DFT results

Q: What does (RPA+rSE)@PBEsol//r²SCAN+rVV10 give for the reaction HF(g) → HF(surface, split or whole) on HF-modified α-MoO₃(010) (7.0 molecules/nm² adsorbed on the bare surface) (simulation cell with a 1.29 nm² cross-section parallel to the surface) (remark: not checked against measurements; a rebuilt layer, which a real surface needn't reach; rSE may overbind here; the slab may be too thin)?
A: The mean reaction energy (from zero up to this coverage) is -0.58 eV.

Q: What does DFT-PBEsol give for cleavage through a sheet of Ru on Co sites in the (0001) plane of Co (P63/mmc) (4.78 Ru per nm² or 1 per 4 primitive cells of the plane, neutral cell, cut between atomic planes 1.98 Å apart, with Ru on the relaxed surface after cleaving)?
A: The work function (of the face with Ru) is 5.23 eV.

Task: estimate the DFT (r2SCAN) result for the intrinsic stacking fault (ISF) on (111) in GaP (gallium phosphide) (No. 216).
Answer: fault energy 47.0 mJ/m² and fault energy before relaxation 48.8 mJ/m²

Q: What does rev-vdW-DF2//r²SCAN+rVV10 give for the reaction Sb(CH3)3(g) → Sb(CH3)2* + CH3* (dissociative adsorption) at two bonded surface atoms (bare Ge and bare Ge) on Ge(110) surface with all other surface sites capped by H (cell cross-section 1.36 nm² parallel to the surface) (remark: not checked against measurements)?
A: The adsorption energy before reaction (negative if bound) is -0.96 eV and the reaction energy (from the separated reactants to the product) is -1.76 eV.

Q: What does RPBE//rev-vdW-DF2 give for SiBr₂I(a) → SiBr₂(a) + I(a) on the Si-terminated (110) face of Mo₃Si?
A: The activation barrier from the adsorbed reactant is 0.15 eV.

Q: What does transition-state theory on HSE06-D3(BJ)//r²SCAN+rVV10 give for the reaction SiH3CH3(g) → SiH2CH3* + H* (dissociative adsorption) at the two atoms of one dimer (bare Si and bare Si) on adsorbate-free Si(001)-2×1 with one Sn atom on the nearest crystallographically similar top site not bonded to the site (cell cross-section 2.36 nm² parallel to the surface) (remark: r2SCAN+rVV10 missed its lab check on barriers)?
A: The log10 of the rate constant of crossing the barrier in s⁻¹ (from the adsorbed state, 800 °C) is 10.4 and the log10 of the rate constant of crossing the barrier in s⁻¹ (from the adsorbed state, 1000 °C) is 10.7.

Q: What does rev-vdW-DF2 on r²SCAN+rVV10 geometries give for the reaction Si-O + H2O → Si-OH + H-O of one molecule with one Si-O bond in a-SiO₂ after densification (site-averaged over 3 representative bonds) (remark: barely checked against measurements; the glass is a bond-switching model; probably about 0.2 eV too low, to judge by coupled cluster on molecules; at some sites the attacked bond doesn't fully break; includes the molecule's move from another atom, where it may react more easily)?
A: The activation barrier (from the molecule's lowest state beside the bond) is 1.59 eV.

Task: estimate the harmonic transition-state theory on RPBE//rev-vdW-DF2 result for the step in which adsorbed CH₃N(CH₂)NH₂ and adsorbed O react to give adsorbed CH₃N(CH)NH₂ and adsorbed OH on W(110).
Answer: log10 of the forward rate constant in s⁻¹ (200 °C, per site at unit coverages) -0.4, log10 of the forward rate constant in s⁻¹ (300 °C, per site at unit coverages) 1.9, log10 of the forward rate constant in s⁻¹ (400 °C, per site at unit coverages) 3.6 and log10 of the backward rate constant in s⁻¹ (300 °C, per site at unit coverages) 6.7